DFT results

Task: estimate the DFT-r2SCAN result for HfZr2Fe6Al3 (Immm) (remark: doubtful).
Answer: formation energy -0.14 eV/atom